Crystal & System & Method & Center–ligand internuclear distance R(Pd–O) [Å] & O–Pd–O angle [°] \\
\hline
gaseous Pd(OH)2⁺ & quartet, cation of: dihydroxopalladium & ωB97X-D3(BJ) & 1.885 & 175 \\